## a-InGaZnO<sub>4</sub> (cooling rate 270 K/ps), In atom (bonded to 5 O at 2.05 to 2.24 Å), quenched structure 1, no defects
DFT (r2SCAN) results
remark: such values missed their lab check, which had only other elements; a learned potential made the glass
indium-115 quadrupolar coupling C_Q: 355 MHz
η<sub>Q</sub>: 0.23